Simulation summary

Calculations on a single ruthenium adatom on Cu(111) whose surface layer is a quarter Mg with r2SCAN+rVV10 (remark: functionals disagree on its spin; the added element's arrangement is assumed) yield an energy change on exchange with a surface atom of -1.087 eV.